Sc₆Ni₁₆Al₇ (Fm-3m, cubic) | DFT (r2SCAN) | volume-specific absorption cross-section σ_abs/V of a small sphere in H₂O (400–700 nm): 19 μm²/μm³ | volume-specific absorption cross-section σ_abs/V of a small sphere in H₂O (700–1350 nm): 5.5 μm²/μm³
La₃Ag₄P₄O₂ (I4/mmm, tetragonal) | DFT (r2SCAN) | unscreened free-electron (Drude) plasma energy: 2.47 eV | smallest principal Drude plasma energy ħω_p: 0.54 eV | energy of the lowest plasmon mode: 1.10 eV | transparency bandwidth above the plasmon resonance: 0.57 eV | solar-weighted absorptance of an optically thick sample: 62 % | fraction of daylight transmitted by a 10-nm-thick film: 40 %
CaFe₃Si₂ (P6₃/mmc, hexagonal) | DFT (r2SCAN) | total magnetic moment per atom: 0.99 Bohr magnetons per atom
HfWCr (Imma) | DFT (r2SCAN) | average volume per atom: 16.6 Å³/atom
NdDyS3 (Pnma) | DFT (r2SCAN) (remark: 4f levels left out) | calculated lowest direct bandgap: 1.05 eV
Ca₃Ag₂Au₂ (Cmmm, orthorhombic) | DFT (r2SCAN) | width of the hyperbolic region: 0.00 eV | mean interband ε″ (800–2500 nm): 24
IrZn2Ga (P63/mmc) | DFT (r2SCAN) | abs(CQ) for Ga: 72.3 MHz | highest NQR transition frequency for Ga: 36.2 MHz
V₆InGa (Pm-3, cubic) | DFT (r2SCAN) | E_f: -0.10 eV/atom
Ti₆IrPd (Pm-3, cubic) | DFT (r2SCAN) | E_f: -0.48 eV/atom
C4H7O2N (P21) | r2SCAN+rVV10 shifted to the HSE06 gap | direct optical absorption onset E_onset at 1 μm⁻¹: 6.75 eV | calculated offset of the absorption onset above the band gap: 0.24 eV | direct optical absorption onset E_onset at 10 μm⁻¹: 7.40 eV | α_direct at λ = 589 nm: 0.00 per μm | maximum theoretical PV efficiency for a 0.5-micrometer-thick absorber (direct absorption only): 0.0 %
Li₂AgCrF₈ (Cmmm, orthorhombic) | hybrid DFT (HSE06) | magnitude of the largest Cr magnetic moment within atomic spheres: 1.62 μB | magnitude of the largest Ag magnetic moment within atomic spheres: 0.59 μB | magnitude of the largest F magnetic moment within atomic spheres: 0.11 μB
CaLa₂Ag₂ (P4/mbm, tetragonal) | DFT (r2SCAN) | calculated VBM–CBM gap: 0.00 eV